Crystal	Case	Method	Remark	Energy of interstitial or interstitialcy Al above the most favourable Al configuration there [eV]
Al diffusion along the coincidence interface of Ru(0001) with Si-terminated 3C-SiC(111)	4:3 coincidence cell, rotation angle 30°, SiC strained by 1.4% and 1.4%	r2SCAN	this method missed its lab check; an idealized interface; metastable, as the host can rebuild around the defect	3.20